{"compound": "tetragonal K3InBr4", "space_group": "#139", "system": "neutral indium vacancy, 32-atom simulation cell, with respect to the elemental phases", "method": "r²SCAN+D3(BJ)-ATM", "defect formation energy [eV]": 0.72}
{"compound": "cubic PtZn3", "space_group": "#221", "system": "neutral platinum vacancy, 32-atom cell, Zn-rich growth conditions", "method": "DFT (PBEsol)", "defect formation energy [eV]": 0.28}
{"compound": "orthorhombic ZrNb2C3", "space_group": "#71", "system": "neutral carbon vacancy (site 1 of 2), 30-atom simulation cell, with respect to the elemental phases", "method": "DFT (r2SCAN)", "defect formation energy [eV]": 0.33}
{"compound": "NiAs-type aluminum phosphide", "space_group": "#194", "system": "neutral phosphorus on the aluminum site, 72-atom cell, P-rich growth conditions", "method": "WC", "remark": "doubtful: it includes the strain energy of another functional's geometry", "defect formation energy [eV]": 0.49}
{"compound": "AgSn2TeSe3", "space_group": "R-3m", "system": "neutral Te-on-Sn antisite (next to 6 Se), 28-atom cell, from the pure elements", "method": "PET-OMat-S (machine-learned potential)", "defect formation energy [eV]": 1.10}
{"compound": "ScTaCr4", "space_group": "F-43m", "system": "neutral Cr vacancy, 24-atom cell, from the pure elements", "method": "hybrid DFT (HSE06)", "remark": "doubtful: it includes the strain energy of another functional's geometry", "defect formation energy [eV]": 3.12}
{"compound": "rhombohedral La8AsSe4S3", "space_group": "#166", "system": "neutral lanthanum vacancy (next to 1 As, 2 S and 3 Se), 32-atom simulation cell, with respect to the elemental phases", "method": "hybrid DFT (HSE06)", "remark": "doubtful: it includes the strain energy of another functional's geometry", "defect formation energy [eV]": 2.63}
{"compound": "monoclinic Li2MgRuO4", "space_group": "#10", "system": "neutral native lithium interstitial, 32-atom simulation cell, with respect to the elemental phases", "method": "OFR2", "remark": "doubtful: it includes the strain energy of another functional's geometry", "defect formation energy [eV]": -0.72}
{"compound": "rhombohedral Fe3Co8Ga5", "space_group": "#166", "system": "neutral gallium on the iron site (site 1 of 2), 48-atom simulation cell, with respect to the elemental phases", "method": "DFT (r2SCAN)", "defect formation energy [eV]": 0.62}
{"compound": "Ta2MoCo8Ni", "space_group": "P3m1", "system": "neutral Mo-on-Ta antisite (next to 10 Co, 3 Ni and 3 Ta), 36-atom cell, from the pure elements", "method": "DFT (PBEsol)", "defect formation energy [eV]": 0.84}
{"compound": "cubic IrPt7", "space_group": "#225", "system": "neutral iridium on the platinum site (next to 2 Ir and 10 Pt), 32-atom cell, Pt-rich growth conditions", "method": "r²SCAN+SOC", "remark": "doubtful", "defect formation energy [eV]": -0.25}
{"compound": "tetragonal BaCaRh2Ge2", "space_group": "#99", "system": "neutral rhodium on the germanium site (site 1 of 2), 24-atom simulation cell, with respect to the elemental phases", "method": "optB88-vdW", "defect formation energy [eV]": 1.55}
{"compound": "tetragonal Zn6S2Se3Te", "space_group": "#115", "system": "neutral tellurium on the selenium site (site 1 of 2), 24-atom simulation cell, with respect to the elemental phases", "method": "hybrid DFT (HSE06)", "defect formation energy [eV]": 0.70}
{"compound": "triclinic TaW3S5Se3", "space_group": "#1", "system": "neutral selenium vacancy (site 1 of 3), 24-atom simulation cell, with respect to the elemental phases", "method": "optB88-vdW", "remark": "doubtful: it includes the strain energy of another functional's geometry", "defect formation energy [eV]": 2.96}
{"compound": "orthorhombic Sc4In2AlN7", "space_group": "#44", "system": "neutral nitrogen vacancy (site 2 of 7), 28-atom simulation cell, with respect to the elemental phases", "method": "MACE-MPA-0 (machine-learned potential)", "defect formation energy [eV]": 2.47}
{"compound": "hexagonal Hf2CSe", "space_group": "#194", "system": "neutral selenium on the carbon site, 32-atom simulation cell, with respect to the elemental phases", "method": "r²SCAN+SOC", "remark": "doubtful: it includes the strain energy of another functional's geometry", "defect formation energy [eV]": 2.48}
{"compound": "rhombohedral CdSe (cadmium selenide)", "space_group": "#160", "system": "neutral cadmium vacancy (site 3 of 3), 24-atom cell, Se-rich growth conditions", "method": "DFT (r2SCAN)", "defect formation energy [eV]": 2.34}
{"compound": "rhombohedral InGa5AlAs7", "space_group": "#160", "system": "neutral arsenic vacancy (site 5 of 7), 42-atom simulation cell, with respect to the elemental phases", "method": "DFT (r2SCAN)", "remark": "doubtful", "defect formation energy [eV]": 2.05}
{"compound": "Zr6RhAs2", "space_group": "P31m", "system": "neutral Zr vacancy (14-fold site), 27-atom cell, from the pure elements", "method": "r²SCAN+D3(BJ)", "defect formation energy [eV]": 2.53}
{"compound": "tetragonal ordered GaAs0.8Sb0.2", "space_group": "#119", "system": "neutral arsenic vacancy (site 1 of 2), 30-atom simulation cell, with respect to the elemental phases", "method": "hybrid DFT (HSE06)", "remark": "doubtful: it includes the strain energy of another functional's geometry", "defect formation energy [eV]": 3.76}
{"compound": "rhombohedral Ti2V2W3", "space_group": "#166", "system": "neutral titanium vacancy, 28-atom simulation cell, with respect to the elemental phases", "method": "SOGGA", "remark": "doubtful: it includes the strain energy of another functional's geometry", "defect formation energy [eV]": 3.48}
{"compound": "hexagonal HfAuZn4", "space_group": "#191", "system": "neutral gold on the hafnium site, 36-atom simulation cell, with respect to the elemental phases", "method": "DFT (PBEsol)", "defect formation energy [eV]": 1.33}
{"compound": "monoclinic La8P4S3", "space_group": "#12", "system": "neutral lanthanum vacancy (next to 3 P and 3 S), 30-atom simulation cell, with respect to the elemental phases", "method": "hybrid DFT (HSE06)", "remark": "doubtful: it includes the strain energy of another functional's geometry", "defect formation energy [eV]": 4.34}
{"compound": "monoclinic In6AlP2As5", "space_group": "#8", "system": "neutral indium vacancy (site 4 of 6), 42-atom simulation cell, with respect to the elemental phases", "method": "DFT (r2SCAN)", "defect formation energy [eV]": 4.52}